First-principles data

1. HfMoNiSi2 [I-4m2], on the lattice of HfCoNiSi2: r²SCAN electronic DOS in a window of about ±0.2 eV centered on the Fermi energy 0.652 states/eV per atom
2. ScY3Ag2 [P4/mmm]: SG4 electronic DOS in a window of about ±0.2 eV centered on the Fermi energy 1.002 states/eV per atom
3. PtSi2Ti2 [Immm]: HSE electronic DOS in a window of about ±0.2 eV centered on the Fermi energy 0.505 states/eV per atom
4. GaMn [Pm-3m]: r²SCAN electronic DOS in a window of about ±0.2 eV centered on the Fermi energy 0.542 states/eV per atom, Fermi-surface average of v_F 4.949 10⁵ m/s, spin polarization near the Fermi level -56.16 %, maximum spin magnetic moment on a single atom 3.560 μB
5. CaPd2PAs [I4mm]: rev-vdW-DF2 electronic DOS in a window of about ±0.2 eV centered on the Fermi energy 0.385 states/eV per atom
6. CdLa3O [Pm-3m], uniaxial [110] strain of -1%: GGA-PBEsol (remark: doubtful) electronic DOS in a window of about ±0.2 eV centered on the Fermi energy 0.662 states/eV per atom
7. As2AuBa2Hg [P-6m2]: OFR2 electronic DOS in a window of about ±0.2 eV centered on the Fermi energy 0.682 states/eV per atom
8. HRhTe2 [Pmn21]: mTASK electronic DOS in a window of about ±0.2 eV centered on the Fermi energy 0.199 states/eV per atom